SnHf$_{2}$SiO$_{8}$ (Cmmm, no. 65) / DFT-PBEsol / effective mass of electrons 0.39 m_0
Na2HgSiS4 (I-42m) / DFT-r2SCAN / effective mass of electrons 0.26 m_0
LuScO$_{2}$BrCl (Pmm2, no. 25) / DFT-r2SCAN (remark: doubtful) / effective mass of electrons 2.48 m_0
Ba$_{2}$TiMnO$_{6}$ (Fm-3m, no. 225) / DFT-HSE06 (remark: not the ground state; doubtful) / effective mass of electrons 0.41 m_0